DFT results

| formula | space group | system | method | result |
|---|---|---|---|---|
| Ag4WO5 | I-4 | temperature: 600, bands: hse06, carriers: holes, doping: 19 | AMSET without the carriers' screening of phonons (r2SCAN's bands fitted to HSE06's, with spin-orbit coupling) | AMSET hole drift mobility at T = 600 K 3 cm² V⁻¹ s⁻¹; μ_h (AMSET, 600 K, second-best axis) 0.0 cm² V⁻¹ s⁻¹; relative contribution of polar optical phonons to hole scattering in the pure crystal at 600 K 86 %; Fröhlich scattering rate for holes in the pristine material at 600 K 420.6 per ps; AMSET-calculated mobility at 600 K for a hole concentration of 10¹⁹ cm⁻³ 3 cm² V⁻¹ s⁻¹; AMSET electrical conductivity at 600 K for a hole concentration of 10¹⁹ cm⁻³ 5 S/cm |
| AgGa5S8 | P-42m | - | AMSET without the carriers' screening of phonons (r2SCAN's bands fitted to HSE06's, with spin-orbit coupling) | AMSET hole drift mobility at T = 600 K 4 cm² V⁻¹ s⁻¹; AMSET-calculated p-type power factor maximized over carrier concentration at 600 K 8.6 μW/(cm K²); p-type Seebeck coefficient S (10¹⁹ cm⁻³, 600 K, AMSET) 521 uV/K; p-type zT_max at 600 K for an assumed κ_lat 0.41; μ_h (AMSET, 600 K, second-best axis) 6 cm² V⁻¹ s⁻¹; Fröhlich scattering rate for holes in the pristine material at 600 K 320.6 per ps |
| ScSbTe3 | C2/c | temperature: 600, bands: hse06, carriers: holes, doping: 19 | AMSET without the carriers' screening of phonons (r2SCAN's bands fitted to HSE06's, with spin-orbit coupling) | AMSET hole drift mobility at T = 600 K 11 cm² V⁻¹ s⁻¹; μ_h (AMSET, 600 K, second-best axis) 11 cm² V⁻¹ s⁻¹; relative contribution of polar optical phonons to hole scattering in the pure crystal at 600 K 95 %; Fröhlich scattering rate for holes in the pristine material at 600 K 144.1 per ps; AMSET-calculated mobility at 600 K for a hole concentration of 10¹⁹ cm⁻³ 10 cm² V⁻¹ s⁻¹; AMSET electrical conductivity at 600 K for a hole concentration of 10¹⁹ cm⁻³ 16 S/cm |
| hexagonal antiperovskite Ba3SbN | - | temperature: 600, bands: hse06, carriers: holes, doping: 19 | AMSET without the carriers' screening of phonons (r2SCAN's bands fitted to HSE06's, with spin-orbit coupling) | AMSET hole drift mobility at T = 600 K 22 cm² V⁻¹ s⁻¹; μ_h (AMSET, 600 K, second-best axis) 19 cm² V⁻¹ s⁻¹; relative contribution of polar optical phonons to hole scattering in the pure crystal at 600 K 99 %; Fröhlich scattering rate for holes in the pristine material at 600 K 205.7 per ps; AMSET-calculated mobility at 600 K for a hole concentration of 10¹⁹ cm⁻³ 20 cm² V⁻¹ s⁻¹; AMSET electrical conductivity at 600 K for a hole concentration of 10¹⁹ cm⁻³ 31 S/cm |
| Cu3TaTe4 | P-43m | temperature: 600, bands: hse06, carriers: holes, doping: 19 | AMSET without the carriers' screening of phonons (r2SCAN's bands fitted to HSE06's, with spin-orbit coupling) | AMSET hole drift mobility at T = 600 K 195 cm² V⁻¹ s⁻¹; μ_h (AMSET, 600 K, second-best axis) 195 cm² V⁻¹ s⁻¹; relative contribution of polar optical phonons to hole scattering in the pure crystal at 600 K 87 %; Fröhlich scattering rate for holes in the pristine material at 600 K 14.6 per ps; AMSET-calculated mobility at 600 K for a hole concentration of 10¹⁹ cm⁻³ 98 cm² V⁻¹ s⁻¹; AMSET electrical conductivity at 600 K for a hole concentration of 10¹⁹ cm⁻³ 157 S/cm |
| In4Se3 | Pnnm | temperature: 600, bands: hse06, carriers: holes, doping: 19 | AMSET without the carriers' screening of phonons (r2SCAN's bands fitted to HSE06's, with spin-orbit coupling) | AMSET hole drift mobility at T = 600 K 26 cm² V⁻¹ s⁻¹; μ_h (AMSET, 600 K, second-best axis) 16 cm² V⁻¹ s⁻¹; relative contribution of polar optical phonons to hole scattering in the pure crystal at 600 K 95 %; Fröhlich scattering rate for holes in the pristine material at 600 K 166.5 per ps; AMSET-calculated mobility at 600 K for a hole concentration of 10¹⁹ cm⁻³ 23 cm² V⁻¹ s⁻¹; AMSET electrical conductivity at 600 K for a hole concentration of 10¹⁹ cm⁻³ 37 S/cm |
| CdAsP | I212121 | temperature: 600, bands: hse06, carriers: holes, doping: 19 | AMSET without the carriers' screening of phonons (r2SCAN's bands fitted to HSE06's, with spin-orbit coupling) | AMSET hole drift mobility at T = 600 K 32 cm² V⁻¹ s⁻¹; μ_h (AMSET, 600 K, second-best axis) 27 cm² V⁻¹ s⁻¹; relative contribution of polar optical phonons to hole scattering in the pure crystal at 600 K 99 %; Fröhlich scattering rate for holes in the pristine material at 600 K 96.2 per ps; AMSET-calculated mobility at 600 K for a hole concentration of 10¹⁹ cm⁻³ 29 cm² V⁻¹ s⁻¹; AMSET electrical conductivity at 600 K for a hole concentration of 10¹⁹ cm⁻³ 47 S/cm |
| SrCd2Sb2 | P-3m1 | temperature: 600, bands: hse06, carriers: holes, doping: 19 | AMSET without the carriers' screening of phonons (r2SCAN's bands fitted to HSE06's, with spin-orbit coupling) | AMSET hole drift mobility at T = 600 K 71 cm² V⁻¹ s⁻¹; μ_h (AMSET, 600 K, second-best axis) 74 cm² V⁻¹ s⁻¹; relative contribution of polar optical phonons to hole scattering in the pure crystal at 600 K 97 %; Fröhlich scattering rate for holes in the pristine material at 600 K 73.6 per ps; AMSET-calculated mobility at 600 K for a hole concentration of 10¹⁹ cm⁻³ 61 cm² V⁻¹ s⁻¹; AMSET electrical conductivity at 600 K for a hole concentration of 10¹⁹ cm⁻³ 98 S/cm |
| Cu2HgSiTe2S2 | C2 | - | AMSET without the carriers' screening of phonons (r2SCAN's bands fitted to HSE06's, with spin-orbit coupling) | AMSET hole drift mobility at T = 600 K 56 cm² V⁻¹ s⁻¹; AMSET-calculated p-type power factor maximized over carrier concentration at 600 K 16.9 μW/(cm K²); p-type Seebeck coefficient S (10¹⁹ cm⁻³, 600 K, AMSET) 303 uV/K; p-type zT_max at 600 K for an assumed κ_lat 0.45; μ_h (AMSET, 600 K, second-best axis) 42 cm² V⁻¹ s⁻¹; Fröhlich scattering rate for holes in the pristine material at 600 K 66.1 per ps |
| MoTe2 | R-3m | temperature: 600, bands: hse06, carriers: holes, doping: 19 | AMSET without the carriers' screening of phonons (r2SCAN's bands fitted to HSE06's, with spin-orbit coupling) | AMSET hole drift mobility at T = 600 K 91 cm² V⁻¹ s⁻¹; μ_h (AMSET, 600 K, second-best axis) 135 cm² V⁻¹ s⁻¹; relative contribution of polar optical phonons to hole scattering in the pure crystal at 600 K 88 %; Fröhlich scattering rate for holes in the pristine material at 600 K 15.3 per ps; AMSET-calculated mobility at 600 K for a hole concentration of 10¹⁹ cm⁻³ 51 cm² V⁻¹ s⁻¹; AMSET electrical conductivity at 600 K for a hole concentration of 10¹⁹ cm⁻³ 82 S/cm |
| ordered CdTe0.75S0.25 | Pmm2 | - | AMSET without the carriers' screening of phonons (r2SCAN's bands fitted to HSE06's, with spin-orbit coupling) | AMSET hole drift mobility at T = 600 K 18 cm² V⁻¹ s⁻¹; AMSET-calculated p-type power factor maximized over carrier concentration at 600 K 6.9 μW/(cm K²); p-type Seebeck coefficient S (10¹⁹ cm⁻³, 600 K, AMSET) 352 uV/K; p-type zT_max at 600 K for an assumed κ_lat 0.31; μ_h (AMSET, 600 K, second-best axis) 12 cm² V⁻¹ s⁻¹; Fröhlich scattering rate for holes in the pristine material at 600 K 159.6 per ps |
| ZrSn2Se4 | Pbam | - | AMSET without the carriers' screening of phonons (r2SCAN's bands fitted to HSE06's, with spin-orbit coupling) | AMSET hole drift mobility at T = 600 K 10 cm² V⁻¹ s⁻¹; AMSET-calculated p-type power factor maximized over carrier concentration at 600 K 6.5 μW/(cm K²); p-type Seebeck coefficient S (10¹⁹ cm⁻³, 600 K, AMSET) 371 uV/K; p-type zT_max at 600 K for an assumed κ_lat 0.26; μ_h (AMSET, 600 K, second-best axis) 10 cm² V⁻¹ s⁻¹; Fröhlich scattering rate for holes in the pristine material at 600 K 247.4 per ps |